DFT results

ScAu2Si (Cmcm); r²SCAN; mean ε2 over 800–2500 nm (interband only, no Drude term): 18
AuPd6La2 (P-3m1); r²SCAN; mean ε2 over 800–2500 nm (interband only, no Drude term): 28
In2FeLa6 (I4/mmm); r²SCAN; mean ε2 over 800–2500 nm (interband only, no Drude term): 37
InAgMgLa (F-43m); r²SCAN; mean ε2 over 800–2500 nm (interband only, no Drude term): 21
PdRhGe (Pnma); r²SCAN; mean ε2 over 800–2500 nm (interband only, no Drude term): 35
PtMgSr (P-62m); r²SCAN; mean ε2 over 800–2500 nm (interband only, no Drude term): 32
Pd4Y5Si6 (Immm); r²SCAN; mean ε2 over 800–2500 nm (interband only, no Drude term): 23
InZn2RhSc4 (R-3m); r²SCAN; mean ε2 over 800–2500 nm (interband only, no Drude term): 31
ordered YGa0.5Al1.5 (Pmm2); r²SCAN; mean ε2 over 800–2500 nm (interband only, no Drude term): 22
Zn2Au3Ba (Cmcm); r²SCAN; mean ε2 over 800–2500 nm (interband only, no Drude term): 43
CuVSb (P4/nmm); r²SCAN; mean ε2 over 800–2500 nm (interband only, no Drude term): 22
Co6MgGe6 (Immm); r²SCAN; mean ε2 over 800–2500 nm (interband only, no Drude term): 20